First-principles data

| compound | case | theory | remark | log10 of the site-normalized net reaction rate in s⁻¹ at 250 °C, with competing channels neglected | log10 of the site-normalized net reaction rate in s⁻¹ at 400 °C, with competing channels neglected | log10 of the site-normalized net reaction rate in s⁻¹ at 550 °C, with competing channels neglected |
|---|---|---|---|---|---|---|
| amorphous SiO2 film surface with an areal OH density of 4.1/nm² | reaction O-H* + MoO2Cl2 → O-MoO2Cl* + HCl at a full inhibitor layer of 1,2,4-triazole (bound by triazole + OH* → C2H2N3* + H2O; 3.4 per nm²), surface cell area 1.45 nm², p = 10 Pa | transition-state theory on r2SCAN+rVV10 | not checked against measurements; one patch of a glass that a learned potential made; the slab has a lower form; with estimated vibrations | -14.9 | -11.7 | -9.5 |